DFT results

Crystal; Space group; System; Method; Remark; Result
Nb2W3C2N3; No. 187; -; PW91; -; electronic density of states near the Fermi level (within about 0.4 eV) 0.297 states/eV per atom
Bi2Se; P-3m1; -; rSCAN; doubtful; electronic density of states near the Fermi level (within about 0.4 eV) 0.429 states/eV per atom
Si5C; No. 44; point defect B(C), with 20% boron; DFT-PBEsol; -; electronic density of states near the Fermi level (within about 0.4 eV) 0.087 states/eV per atom
ScSn3; No. 194; point defect Sc(Sn)^{0}, 24-atom supercell; DFT-r2SCAN; -; electronic density of states near the Fermi level (within about 0.4 eV) 0.542 states/eV per atom
TaNb3PN3; No. 6; point defect O(N) (site 2 of 3), 1 out of 12; WC; -; electronic density of states near the Fermi level (within about 0.4 eV) 0.161 states/eV per atom
SrCu2As2; No. 139; point defect Li(Cu), 1 out of 10; DFT-r2SCAN; -; electronic density of states near the Fermi level (within about 0.4 eV) 0.318 states/eV per atom
Ni (nickel); No. 225; point defect Zn(Ni), 1 out of 27; WC; -; "electronic density of states near the Fermi level (within about 0.4 eV) 1.499 states/eV per atom; spin polarization P close to the Fermi level -67.94 %; total magnetization of the cell 16.14 μ_B; largest on-site spin moment 0.707 μ_B"
Pt3SSe5; No. 156; point defect Se(S)^{0}, 36-atom supercell; optB88-vdW; -; electronic density of states near the Fermi level (within about 0.4 eV) 0.231 states/eV per atom
VMoCo4; No. 12; -; WC; -; "electronic density of states near the Fermi level (within about 0.4 eV) 1.355 states/eV per atom; spin polarization P close to the Fermi level -31.86 %; largest on-site spin moment 0.915 μ_B"
Mg7La; No. 123; (001) biaxial strain, ε∥ = +2%; DFT-PBE; -; electronic density of states near the Fermi level (within about 0.4 eV) 0.532 states/eV per atom
TaWS2Se2; P3m1; As substituting for Se (next to 3 Ta), 25% As; PBE+D3(BJ); -; electronic density of states near the Fermi level (within about 0.4 eV) 0.393 states/eV per atom
Nb3MoN4; No. 25; -; DFT-PBEsol; -; electronic density of states near the Fermi level (within about 0.4 eV) 0.250 states/eV per atom
VB (vanadium monoboride); No. 225; -; DFT-PBEsol; -; electronic density of states near the Fermi level (within about 0.4 eV) 0.279 states/eV per atom
Nb4S5Se3; P3m1; -; r2SCAN+D3(BJ); doubtful: the average over energy may be far from the value at the Fermi level itself, and can even change the other way; electronic density of states near the Fermi level (within about 0.4 eV) 0.673 states/eV per atom
O1-lithium titanium disulfide; -; point defect As(S), with 25% arsenic; DFT-r2SCAN; -; electronic density of states near the Fermi level (within about 0.4 eV) 0.416 states/eV per atom
Be2MnCo; No. 225; point defect Ni(Co), 1 out of 8; DFT-PBEsol; -; "electronic density of states near the Fermi level (within about 0.4 eV) 0.408 states/eV per atom; spin polarization P close to the Fermi level -31.61 %; total magnetization of the cell 24.05 μ_B; largest on-site spin moment 2.465 μ_B"